Calculated properties

the gas-phase dissociative ionization e⁻ + GaMe2(PH3) → GaMe2⁺ + PH3 + 2 e⁻ was studied in PBE0-D3(BJ)//ωB97X-D3(BJ) (remark: not checked against measurements), where its thermochemical threshold energy at 0 K equals 6.27 eV.
Within r2SCAN+rVV10, Pca2₁ Hf$_{0.5}$Zr$_{0.5}$O$_{2}$ with 6.25% Ge on the cation sites ((001) film, -1% biaxial strain, one Hf$_{15}$Zr$_{15}$Ge$_{2}$O$_{64}$ SQS) (remark: not checked against measurements) is found to have a mean static permittivity (at fixed strain) of 22.9, a static permittivity normal to the film (at fixed strain) of 25.7, a mean optical permittivity of 4.86, a static permittivity along the long axis a (at fixed strain) of 18.8, a static permittivity along b (at fixed strain) of 24.2 and a static permittivity along the polar axis c (at fixed strain) of 25.7.
the reaction SiHF2* → SiHF* + F* on Si-terminated tetragonal WSi2(112) was studied in harmonic transition-state theory on RPBE//rev-vdW-DF2 (remark: the surface itself rearranges; no saddle, as the path falls straight to the products), where its log10 of the forward rate constant in s⁻¹ (200 °C) equals 5.8, its log10 of the forward rate constant in s⁻¹ (300 °C) equals 6.8, its log10 of the forward rate constant in s⁻¹ (400 °C) equals 7.6 and its log10 of the backward rate constant in s⁻¹ (300 °C, per site at unit coverages) equals 6.4.
Within r2SCAN+rVV10, the reaction N-H* + HfCl4 → N-HfCl3* + HCl on alpha-cristobalite SiO$_{2}$(101) with 4.9 surface NH$_{2}$ sites/nm² (supercell area of 1.63 nm²) (remark: the slab has a lower form; the surface is metastable, as it has a lower form) is found to have a Hf-N distance at the transition state (a bond that the reaction forms) of 2.20 Å, a N-H distance at the transition state (a bond that the reaction breaks) of 1.41 Å, a Hf-Cl distance at the transition state (a bond that the reaction breaks) of 3.99 Å, a lower bound on the transition state's imaginary frequency of 396 cm-1 and a zero-point correction to the transition-state energy (relative to the separated reactants) of -0.05 eV.